DFT results

* zinc silicon nitride (ZnSiN2) in #160, neutral point defect H_i, 28-atom cell, from the pure elements: PBE+D3(BJ) energy of formation 1.43 eV
* SnGe4Si in C2, neutral Sn vacancy, 24-atom cell, from the pure elements: DFT (PBEsol) energy of formation 2.34 eV
* aluminum nitride (AlN), neutral point defect V_N, 36-atom cell, N-rich: PBE+D3(BJ) (remark: doubtful: it includes the strain energy of another functional's geometry) energy of formation 6.24 eV
* intermetallic PdAu in #166, neutral point defect V_Au, under +0.8% of biaxial strain in the (0001) plane ({111} on the underlying cubic axes), 32-atom cell, Au-rich: r2SCAN meta-GGA (remark: doubtful: it includes the strain energy of another functional's geometry) energy of formation 1.02 eV
* delafossite AgInO2 in R-3m, neutral Ag-on-In antisite, 28-atom cell, from the pure elements: DFT (PBE) energy of formation 4.32 eV
* NbW3S7Se in #156, neutral point defect V_S (site 5 of 7), 36-atom cell, from the pure elements: PBE+D3(BJ) energy of formation 3.63 eV
* Ga3NO3 in #166, neutral point defect V_Ga (next to 6 O), 28-atom cell, from the pure elements: RPBE (remark: doubtful: it includes the strain energy of another functional's geometry) energy of formation 7.12 eV
* ZrTiN in Pmn21, neutral Ti vacancy, 24-atom cell, from the pure elements: PET-OMat-S (machine-learned potential) energy of formation 3.47 eV
* covellite CuS in P63/mmc, neutral S vacancy (5-fold site), 36-atom cell, S-rich: DFT-LDA (remark: doubtful: it includes the strain energy of another functional's geometry) energy of formation 3.98 eV
* scandium copper indium oxide (ScCu2InO4) in #164, neutral point defect V_In, 32-atom cell, from the pure elements: DFT (PBEsol) energy of formation 6.00 eV
* half-Heusler lanthanum platinum bismuthide in #216, neutral point defect H_i, 24-atom cell, from the pure elements: DFT (PBEsol) (remark: doubtful) energy of formation 0.57 eV
* niobium tungsten sulfide (NbW3S8) in #25, neutral point defect Nb_W (site 3 of 3), 24-atom cell, from the pure elements: PBE+D3(BJ) energy of formation -0.63 eV
* Sn2GeSiO8 in P2/m, neutral Sn vacancy, 48-atom cell, from the pure elements: MACE-MPA-0 (machine-learned potential) energy of formation 9.14 eV
* cubic tungsten(VI) oxide, neutral point defect V_W, 32-atom cell, W-rich: r2SCAN meta-GGA (remark: doubtful: it includes the strain energy of another functional's geometry) energy of formation 19.30 eV
* TaNbC2 in P4/mmm, neutral Nb-on-Ta antisite, 32-atom cell, from the pure elements: revTPSS (remark: doubtful: it includes the strain energy of another functional's geometry) energy of formation 0.27 eV
* ordered Ta0.5Nb0.5N in #25, neutral point defect Ta_Nb, 32-atom cell, from the pure elements: DFT (PBE) energy of formation 0.06 eV